Calculated properties

Crystal  Space group  Functional  Result
orthorhombic F6 Pb1 Rb1 Sc1  Imma, orthorhombic  HSE06 hybrid DFT  theoretical lowest direct bandgap 5.51 eV; theoretical E$_{g}$ (with SOC) 5.15 eV; theoretical direct band gap with SOC 5.15 eV
tetragonal Cu1 Na2 Nb1 S4  P$\bar{4}$2m, tetragonal  r2SCAN+rVV10  electron effective mass m$_{n}$* (density of states) 1.9 m₀; CB effective density of states at room temperature 6.7e+19 cm⁻³; energy separation to the next conduction band 0.39 eV; hole mass 3.7 m₀; m$_{dh}$* 8.2 m₀; N$_{v}$ at room temperature 5.9e+20 cm⁻³
TaGeSi  P3212  r2SCAN meta-GGA  occupation n_3p per Si atom 2.7; barycentre of the filled part of the Si 3p band referenced to the Fermi energy -4.49 eV
Sc4TaRh5  P4/mmm  r2SCAN meta-GGA  CIE L* 71; CIELAB red-green coordinate a* 7; CIE b* 13; CIE 1976 a,b chroma 15
monoclinic Cl6 K1 Li1 Zn2  C2/c, monoclinic  r2SCAN+rVV10  energy separation between the two highest valence bands 0.00 eV
monoclinic Ag2 Hg1 S3 Se1 Sn1  Cm, monoclinic  r2SCAN+rVV10  ∂E$_{g}$/∂p 47.8 meV/GPa; theoretical volume deformation potential of the band gap a$_{V}$ -2.40 eV; theoretical logarithmic volume derivative of the minimum direct bandgap -2.40 eV; bulk modulus 50.2 GPa
orthorhombic K1 O5 Ru1 Sr2  Immm, orthorhombic  r2SCAN meta-GGA  mean Bader charge on potassium atoms 0.85 e; mean Bader charge on strontium atoms 1.57 e; mean Bader charge on ruthenium atoms 2.09 e; mean Bader charge on oxygen atoms -1.22 e
tetragonal Ba1 Ca1 In2 Rh1  P4/mmm, tetragonal  r2SCAN meta-GGA  unsigned quadrupole coupling constant (QCC) of Ca 5.58 MHz; highest pure quadrupole resonance frequency of calcium 1.20 MHz; main component V$_{zz}$ of the EFG tensor at Rh 8.56 ×10²¹ V/m²; EFG asymmetry parameter η at the Rh site 0.00; main component V$_{zz}$ of the EFG tensor at In -26.3 ×10²¹ V/m²; EFG asymmetry parameter η at the In site 0.77
rhombohedral Sb2 Sr1 Zr1  R$\bar{3}$m, rhombohedral  r2SCAN+rVV10  B$_{0}$ 58 GPa
tetragonal Ag1 Ir1 N1 Sr2  P4/mmm, tetragonal  r2SCAN meta-GGA  Re ε$_{r}$ at 633 nm wavelength -5.5; imaginary part of the relative permittivity at 633 nm 13
trigonal Ba2 S3 Y1  P$\bar{3}$m1, trigonal  r2SCAN+rVV10  Ba 5d partial density of states at the Fermi level per eV per Ba atom 0.34; Y 4d partial density of states at the Fermi level per eV per Y atom 0.73; S 3p partial density of states at the Fermi level per eV per S atom 0.036
rhombohedral Ag1 Sc1 Te2  R$\bar{3}$m, rhombohedral  r2SCAN+rVV10  occupation n_4d per Ag atom 9.9; VBM-referenced center of mass of the occupied Ag 4d partial DOS -4.15 eV; occupation n_3d per Sc atom 1.7; VBM-referenced center of mass of the occupied Sc 3d partial DOS -2.65 eV; occupation n_5s per Te atom 1.8; VBM-referenced center of mass of the occupied Te 5s partial DOS -11.33 eV
monoclinic Au2 Ba5 Rh1  C2/c, monoclinic  r2SCAN meta-GGA  minimum barium–rhodium bond distance d$_{min}$ 3.02 Å; minimum barium–gold bond distance d$_{min}$ 3.29 Å
orthorhombic Ge1 Ni2 Pt5  Pbam, orthorhombic  r2SCAN meta-GGA  unsigned quadrupole coupling constant (QCC) of Ge 35.9 MHz; highest pure quadrupole resonance frequency of germanium 5.87 MHz
AgTe2F9  P-1  r2SCAN meta-GGA  hole effective mass at 12° from [110] 43 m₀
rhombohedral As1 Cl6 In1 K2  R3, rhombohedral  r2SCAN+rVV10  minimum arsenic–chlorine bond distance d$_{min}$ 2.46 Å; minimum indium–chlorine bond distance d$_{min}$ 2.88 Å; minimum potassium–chlorine bond distance d$_{min}$ 3.12 Å
trigonal Ce1 Co2 P2 Pa1  P$\bar{3}$m1, trigonal  r2SCAN meta-GGA  mean Bader charge on cerium atoms 1.52 e; mean Bader charge on protactinium atoms 1.62 e; mean Bader charge on cobalt atoms -0.40 e; mean Bader charge on phosphorus atoms -1.17 e
tetragonal Al1 Ga3 Pd4 Y2  P$\bar{4}$m2, tetragonal  r2SCAN meta-GGA  main component V$_{zz}$ of the EFG tensor at Y 3.66 ×10²¹ V/m²; EFG asymmetry parameter η at the Y site 0.27; main component V$_{zz}$ of the EFG tensor at Al -1.53 ×10²¹ V/m²; EFG asymmetry parameter η at the Al site 0.00; unsigned quadrupole coupling constant (QCC) of Al 5.42 MHz; highest pure quadrupole resonance frequency of aluminum 1.63 MHz
NaAlSi3O8  Pc  r2SCAN shifted to the HSE06 gap  direct absorption onset at α = 1 μm⁻¹ 7.80 eV; theoretical onset energy in excess of the band gap E$_{g}$ 0.86 eV; direct absorption onset at α = 10 μm⁻¹ 8.70 eV; direct optical absorption coefficient α at λ = 589 nm 0.00 per μm; maximum theoretical PV efficiency for a 0.5-micrometer-thick absorber (direct absorption only) 0.0 %
tetragonal Cu3 Te2  P$\bar{4}$2$_{1}$m, tetragonal  r2SCAN meta-GGA  Re ε$_{r}$ at 633 nm wavelength 4.8; imaginary part of the relative permittivity at 633 nm 4.1
tetragonal Nb2 Pd1 Rh1  P4/mmm, tetragonal  r2SCAN meta-GGA  G-modulus 77.5 GPa; Young modulus 208 GPa; Poisson coefficient 0.34; volumetric mass density 10.3 g/cc; bulk modulus 218 GPa; universal anisotropic index 2.8
monoclinic Li2 Mg1 O4 V1  P2/m, monoclinic  r2SCAN+U  m$_{h}$* (∥ b) 1.6 m₀; hole effective mass at 5° from [101] 46 m₀
monoclinic La3 Ru2 Sn3  C2/m, monoclinic  r2SCAN meta-GGA  R(450 nm) 50 %; R(550 nm) 53 %; R(633 nm) 53 %; R(650 nm) 52 %
rhombohedral Ca1 O6 Pb1 Tl2  R3, rhombohedral  r2SCAN meta-GGA  occupation n_6s per Tl atom 0.8; VBM-referenced center of mass of the occupied Tl 6s partial DOS -4.84 eV; occupation n_6p per Tl atom 0.7; VBM-referenced center of mass of the occupied Tl 6p partial DOS -2.29 eV; occupation n_6s per Pb atom 0.9; VBM-referenced center of mass of the occupied Pb 6s partial DOS -6.39 eV